AgLaBaS3 (C2/m)
functional: r2SCAN+rVV10 shifted to the HSE06 gap
refractive index extrapolated to infinite wavelength: 2.41
ion-clamped dielectric constant: 5.82
refractive index at 589 nm: 2.60
birefringence Δn at long wavelengths: 0.027
optical anisotropy Δn (589 nm): 0.092
photon energy at which the direct absorption coefficient reaches 1 μm⁻¹: 2.50 eV

KTbTeSe (R3m)
functional: r2SCAN+rVV10 shifted to the HSE06 gap
refractive index extrapolated to infinite wavelength: 2.42
ion-clamped dielectric constant: 5.84
refractive index at 589 nm: 2.65
birefringence Δn at long wavelengths: 0.163
optical anisotropy Δn (589 nm): 0.278
photon energy at which the direct absorption coefficient reaches 1 μm⁻¹: 2.95 eV

Tl3CsCl4 (Cmmm)
functional: r2SCAN+rVV10 shifted to the HSE06 gap
refractive index extrapolated to infinite wavelength: 1.94
ion-clamped dielectric constant: 3.75
refractive index at 589 nm: 2.00
birefringence Δn at long wavelengths: 0.004
optical anisotropy Δn (589 nm): 0.005
V-number: 20

Ba4TiN4 (P-1)
functional: r2SCAN shifted to the HSE06 gap
refractive index extrapolated to infinite wavelength: 2.60
ion-clamped dielectric constant: 6.74
refractive index at 589 nm: 3.02
birefringence Δn at long wavelengths: 0.146
optical anisotropy Δn (589 nm): 0.453
photon energy at which the direct absorption coefficient reaches 1 μm⁻¹: 1.86 eV

NpBa2TlO6 (C2/m)
functional: r2SCAN shifted to the HSE06 gap
refractive index extrapolated to infinite wavelength: 2.17
ion-clamped dielectric constant: 4.71
refractive index at 589 nm: 2.29
birefringence Δn at long wavelengths: 0.038
optical anisotropy Δn (589 nm): 0.049
photon energy at which the direct absorption coefficient reaches 1 μm⁻¹: 2.51 eV

YBiMg2O6 (R3)
functional: r2SCAN shifted to the HSE06 gap
refractive index extrapolated to infinite wavelength: 2.00
ion-clamped dielectric constant: 4.02
refractive index at 589 nm: 2.08
birefringence Δn at long wavelengths: 0.066
optical anisotropy Δn (589 nm): 0.074
V-number: 17

CaC2O2N2 (R3c)
functional: r2SCAN shifted to the HSE06 gap
refractive index extrapolated to infinite wavelength: 1.82
ion-clamped dielectric constant: 3.33
refractive index at 589 nm: 1.86
birefringence Δn at long wavelengths: 0.352
optical anisotropy Δn (589 nm): 0.380
V-number: 35

ZnSbAsO6 (P-31c)
functional: r2SCAN shifted to the HSE06 gap
refractive index extrapolated to infinite wavelength: 1.93
ion-clamped dielectric constant: 3.73
refractive index at 589 nm: 1.96
birefringence Δn at long wavelengths: 0.077
optical anisotropy Δn (589 nm): 0.077
V-number: 41

C15H12S8 (P2_1/c)
functional: r2SCAN+rVV10 shifted to the HSE06 gap
refractive index extrapolated to infinite wavelength: 2.00
ion-clamped dielectric constant: 4.01
refractive index at 589 nm: 2.10
birefringence Δn at long wavelengths: 0.322
optical anisotropy Δn (589 nm): 0.371
photon energy at which the direct absorption coefficient reaches 1 μm⁻¹: 2.66 eV

Rb3LaTm2S6 (C2/m)
functional: r2SCAN+rVV10 shifted to the HSE06 gap
refractive index extrapolated to infinite wavelength: 2.14
ion-clamped dielectric constant: 4.57
refractive index at 589 nm: 2.23
birefringence Δn at long wavelengths: 0.087
optical anisotropy Δn (589 nm): 0.109
V-number: 16

LaSi3N5 (P2_12_12_1)
functional: r2SCAN shifted to the HSE06 gap
refractive index extrapolated to infinite wavelength: 2.14
ion-clamped dielectric constant: 4.59
refractive index at 589 nm: 2.19
birefringence Δn at long wavelengths: 0.009
optical anisotropy Δn (589 nm): 0.007
V-number: 33

C7H4N3OTl (P-1)
functional: r2SCAN+rVV10 shifted to the HSE06 gap
refractive index extrapolated to infinite wavelength: 1.99
ion-clamped dielectric constant: 3.98
refractive index at 589 nm: 2.11
birefringence Δn at long wavelengths: 0.562
optical anisotropy Δn (589 nm): 0.738
V-number: 9.0

PuKH2Br8 (P-1)
functional: r2SCAN+rVV10 shifted to the HSE06 gap
refractive index extrapolated to infinite wavelength: 2.03
ion-clamped dielectric constant: 4.11
refractive index at 589 nm: 2.07
birefringence Δn at long wavelengths: 0.068
optical anisotropy Δn (589 nm): 0.532
photon energy at which the direct absorption coefficient reaches 1 μm⁻¹: 1.74 eV

C8H24La2O20P4 (P-1)
functional: r2SCAN+rVV10 shifted to the HSE06 gap
refractive index extrapolated to infinite wavelength: 1.67
ion-clamped dielectric constant: 2.77
refractive index at 589 nm: 1.69
birefringence Δn at long wavelengths: 0.105
optical anisotropy Δn (589 nm): 0.122
V-number: 41

HfFeCl6 (C2/c)
functional: r2SCAN+U+rVV10 shifted to the HSE06 gap
refractive index extrapolated to infinite wavelength: 1.90
ion-clamped dielectric constant: 3.62
refractive index at 589 nm: 1.95
birefringence Δn at long wavelengths: 0.036
optical anisotropy Δn (589 nm): 0.043
V-number: 26

AlBi3Se6 (Cmc2_1)
functional: r2SCAN+rVV10 shifted to the HSE06 gap
refractive index extrapolated to infinite wavelength: 3.64
ion-clamped dielectric constant: 13.3
refractive index at 589 nm: 5.13
birefringence Δn at long wavelengths: 0.160
optical anisotropy Δn (589 nm): 0.562
photon energy at which the direct absorption coefficient reaches 1 μm⁻¹: 1.90 eV